Computed values

trigonal InSiSe₃ (space group P3̄1m), neutral vacant Se site (Va_Se)
functional: r2SCAN+rVV10 with the RPA's correction
RPA-corrected E_f(V_Se): 2.46 eV